DFT results

[r²SCAN+SOC] tetragonal F4Fr2Mg (space group I4/mmm), (100) facet, 4.2 Å thick layer (remark: doubtful: it includes the strain energy of another functional's geometry): surface energy σ = 0.33 J m⁻²
[DFT-PBEsol] Sc2Pt4AlGe (space group Amm2), (010) surface, 7.0 Å film: surface energy σ = 1.80 J m⁻²
[DFT-HSE06] HgZnTe2 (space group Pna21), (100) surface, 7.7 Å film: surface energy σ = 0.16 J m⁻²
[SevenNet-l3i5 (machine-learned potential)] tetragonal BaFeMoP2 (space group I-4m2), (100) facet, 3.9 Å thick layer: surface energy σ = 1.16 J m⁻²
[DFT-HSE06] hexagonal Ga3MnY2 (space group P63/mmc), (10-10) facet, 9.5 Å thick layer (remark: doubtful: it includes the strain energy of another functional's geometry): surface energy σ = 1.12 J m⁻²
[PET-MAD-S 1.6+D3(BJ) (machine-learned potential)] Ga6P5As (space group P31m), (10-10) surface, 5.8 Å film: surface energy σ = 0.99 J m⁻²
[DFT-r2SCAN] tetragonal GeS4Sc5 (space group I4/m), (110) facet, 11.7 Å thick layer: surface energy σ = 0.93 J m⁻²
[DFT (LDA)] orthorhombic Ag2IrZn8 (space group Immm), (001) facet, 5.7 Å thick layer (remark: doubtful: it includes the strain energy of another functional's geometry): surface energy σ = 1.53 J m⁻²
[DFT-r2SCAN] monoclinic NbTa10 (space group C2/m), (001) facet, 14.2 Å thick layer: surface energy σ = 2.83 J m⁻²
[EAM (force field)] TaAuAg (space group P4/nmm), (110) surface, 4.0 Å film: surface energy σ = 1.31 J m⁻²
[MACE-MPA-0 (machine-learned potential)] fergusonite lutetium orthoniobate (space group C2/c), (110) facet, 14.0 Å thick layer: surface energy σ = 1.09 J m⁻²
[DFT-PBEsol] orthorhombic PbSn2Te3 (space group Immm), (010) facet, 15.9 Å thick layer: surface energy σ = 0.24 J m⁻²
[DFT-HSE06] trigonal CCrNW (space group P3m1), (11-20) facet, 5.6 Å thick layer (remark: doubtful: it includes the strain energy of another functional's geometry): surface energy σ = 3.15 J m⁻²
[DFT-PBEsol] hexagonal AlCu2Hf (space group P63/mmc), (10-10) facet, 3.6 Å thick layer: surface energy σ = 2.44 J m⁻²
[MACE-MPA-0 (machine-learned potential)] rhombohedral O12Ti6W (space group R-3), (11-20) facet, 9.0 Å thick layer: surface energy σ = 0.84 J m⁻²
[sX-LDA] Li2O (space group P42/mnm), (110) surface, 9.1 Å film (remark: doubtful: it includes the strain energy of another functional's geometry): surface energy σ = 0.86 J m⁻²
[DFT-r2SCAN] orthorhombic GeHgSe (space group Pmn21), (110) facet, 9.9 Å thick layer (remark: doubtful: it includes the strain energy of another functional's geometry): surface energy σ = 0.24 J m⁻²
[r²SCAN+SOC] monoclinic As6Sc5Ti (space group C2/m), (010) facet, 17.0 Å thick layer (remark: doubtful: it includes the strain energy of another functional's geometry): surface energy σ = 1.41 J m⁻²
[DFT-HSE06] tetragonal H4PdRb2 (space group P42/mnm), (100) facet, 14.5 Å thick layer: surface energy σ = 0.18 J m⁻²
[DFT-PBEsol] monoclinic CoNi2Se4 (space group C2/m), (010) facet, 5.4 Å thick layer: surface energy σ = 0.59 J m⁻²
[DFT-r2SCAN] Zr3GeO (space group Cmcm), (100) surface, 5.3 Å film: surface energy σ = 1.86 J m⁻²
[DFT-PBEsol] orthorhombic Pd3Te2 (space group Cmcm), (110) facet, 3.7 Å thick layer: surface energy σ = 0.87 J m⁻²
[SG4] hexagonal AuCaSb (space group P63mc), (10-10) facet, 12.1 Å thick layer (remark: doubtful: it includes the strain energy of another functional's geometry): surface energy σ = 0.89 J m⁻²
[BLYP+D3(BJ)] cubic ordered RbMg0.5Cd0.5F3 (space group Fm-3m), (110) facet, 9.0 Å thick layer (remark: doubtful: it includes the strain energy of another functional's geometry): surface energy σ = 1.21 J m⁻²